Sn2ZnAgTa2TiGe (space group No. 75) by r²SCAN → formation energy -0.16 eV/atom
CrTaC (space group No. 129) by r²SCAN → formation energy -0.42 eV/atom